{"formula": "Os1 Y1", "sg": "P63/mmc, hexagonal", "xc": "r2SCAN+D3(BJ)", "formation energy [eV per atom]": -0.24}